DFT results

[r2SCAN meta-GGA] CrTaTe₄ (P2/m), [010] axis strained uniaxially by +2%: magnetization M = 0.47 μB/atom
[HSEsol] ordered VS₁.₅Se₀.₅, sheet, keeping the Mo₂S₃Se lattice: magnetization M = 0.33 μB/atom
[PBEsol+U] TiVO₄ (I4̄m2), biaxial ε_∥ = -1%, (110) plane: magnetization M = 0.17 μB/atom
[r2SCAN meta-GGA] Ba₂SrV₂O₈ (R3m): magnetization M = 0.00 μB/atom